DFT results

Task: estimate the r2SCAN+U result for Cl₃NaV in #148.
Answer: calculated density 2.64 g/cm^3 and decomposition energy ΔE_d (compound minus competing phases) 17 meV/atom